tetragonal V3Fe (P4/mmm, tetragonal) by r2SCAN meta-GGA => interband contribution to ε2 at 0.5 eV 54, interband contribution to ε2 at 0.75 eV 53, interband contribution to ε2 at 1 eV 42, interband contribution to ε2 at 1.25 eV 37, interband contribution to ε2 at 1.5 eV 35, interband contribution to ε2 at 2 eV 25